Formula & Space group & Theory & Mean net atomic charge of Si from Bader (QTAIM) analysis [e] \\
\hline
trimolybdenum silicide (Mo$_3$Si) & Pm$\bar{3}$n & r2SCAN meta-GGA & -0.62 \\